Compound & Symmetry & System & Theory & Smallest-magnitude principal value of the ¹⁷O hyperfine tensor [MHz] & Principal component of A(¹⁷O) with the second-largest magnitude [MHz] & Largest-magnitude principal value of the ¹⁷O hyperfine tensor [MHz] & Core-polarization contribution to the ¹⁷O isotropic hyperfine coupling constant [MHz] \\
\hline
monoclinic HfO$_2$ & P2$_1$/c, no. 14 & Te atom occupying an O lattice site, charge -1, spin 1/2, on the O site with 3 Hf at a mean 2.08 Å, about C1 symmetry, nucleus: O with 3 Hf at 2.05 to 2.24 Å, 2.24 Å from the atom with the most spin & hybrid DFT (HSE06) & -0.44 & 0.94 & -6.54 & 0.43 \\